According to r2SCAN+U, orthorhombic Be2CrF7 (space group Imma) (remark: the magnetic order is undecided) has a largest atomic moment of 2.42 μB, a magnetisation of 0.15 T and a lead of parallel spins over the best other order of 0.0 meV per magnetic atom.
According to r²SCAN, TiFe6Ga6 (space group Immm) has a largest atomic moment of 2.50 μB, a magnetisation of 0.90 T, a size of the spin polarisation at Fermi level of 38 % and a lead of parallel spins over the best other order of 30 meV per magnetic atom.
At the r²SCAN level, tetragonal URhPtGaGe (space group P4/nmm) shows a largest atomic moment of 2.44 μB, a magnetisation of 0.00 T, a size of the spin polarisation at Fermi level of 0.0 % and a lead of parallel spins over the best other order of -99 meV per magnetic atom.
According to r2SCAN+U, Rb6V11O28 (space group Cm) (remark: the magnetic order is undecided) has a largest atomic moment of 0.61 μB and a magnetisation of 0.08 T.
At the r²SCAN level, tetragonal MnBi2 (space group I4/mcm) shows a largest atomic moment of 4.10 μB, a magnetisation of 0.00 T, a size of the spin polarisation at Fermi level of 0.0 % and a lead of parallel spins over the best other order of -11 meV per magnetic atom.
According to r²SCAN, rhombohedral EuBO3 (space group R-3c) has a largest atomic moment of 5.98 μB, a magnetisation of 1.11 T and a lead of parallel spins over the best other order of 2 meV per magnetic atom.
According to r²SCAN, hexagonal Sc2Co3In (space group P63/mmc) has a largest atomic moment of 1.76 μB, a magnetisation of 0.47 T, a size of the spin polarisation at Fermi level of 57 % and a lead of parallel spins over the best other order of 16 meV per magnetic atom.
At the HSE06 level, rhombohedral Sm4Fe3GeO12 (space group R-3) (remark: 4f moments left out) shows a largest atomic moment of 3.96 μB, a magnetisation of 0.00 T and a lead of parallel spins over the best other order of -111 meV per magnetic atom.